First-principles data

According to HSE06 on r2SCAN geometries, an O atom (bonded to 2 In and 2 Zn; 3.93 Å from the defect) at an O vacancy holding one H (charge +1; as H on metal; the missing O was bonded to 1 In, 2 Ga and 1 Zn; nearest metals Ga at 2.0 Å, Ga at 2.0 Å, Zn at 2.1 Å, In at 2.4 Å and Zn at 3.7 Å) in low-density non-crystalline InGaZnO4 (mass density 5.24 g/cm³) (remark: such values missed their lab check; a learned potential made the glass; the structure isn't a minimum in HSE06) has a ¹⁷O quadrupole coupling constant (C_Q) of 2.49 MHz.